DFT results

Crystal & Case & Functional & Remark & Infrared intensity per cell for polarization perpendicular to the surface [km/mol] \\
\hline
amorphous SiO2 with 4.1 OH per nm² & band of the Si-H stretch of SiH3 bonded to O (the lower in wavenumber of 2 such; one mode per cell) at the reacting site after the step O-H* + SiH3(NiPr2) → O-SiH3* + HNiPr2, 1.5 nm² cell & rev-vdW-DF2 & not checked against measurements; one small patch, and a learned potential made the glass; the product may have lower forms & 6.7 \\
(110)-oriented silicon with hydrogen surface termination outside the reaction site & band of the Si-H stretch of SiH bonded to three Si (2 modes per cell) at the reacting site after the step Cl* + H* → HCl(g) (at two bonded surface atoms (Si-Cl and Si-H)), cell area 1.3 nm² & GGA-PBEsol & not checked against measurements; the product may have lower forms & 16 \\